Calculated properties

HISS run on β-silicon nitride, pair made of a nitrogen monovacancy and a silicon antisite on the nitrogen site (V_{N}–Si_{N}), on the N site with 3 Si neighbours at a mean 1.73 Å and the N site with 3 Si neighbours at a mean 1.74 Å, net spin 1 μB at charge +1 and 0 μB at charge 0, in a metastable form at charge 0 (remark: such barriers missed their lab check, and real ones can be far lower) finished: electron capture barrier from Marcus theory (initial charge state +1) = 2.28 eV, hole capture barrier from Marcus theory (initial charge state 0) = 0.58 eV
HISS run on monoclinic hafnium dioxide (space group P21/c, #14), cobalt incorporated on the hafnium sublattice (Co_{Hf}), net spin 4 μB at charge -1 and 3 μB at charge -2 (remark: the host also self-traps holes; such barriers missed their lab check, and real ones can be far lower) finished: hole capture barrier from Marcus theory (initial charge state -2) = 0.42 eV
HSE06 run on diamond cubic Si (space group Fd-3m), interstitial Y, net spin 0 μB at charge +3 and 1 μB at charge +2 (remark: such barriers missed their lab check, and real ones can be far lower) finished: electron capture barrier from Marcus theory (initial charge state +3) = 2.46 eV, Eb,p (classical, CC diagram, q = +2 before capture) = 0.11 eV, hole capture barrier from Marcus theory (initial charge state +2) = 0.13 eV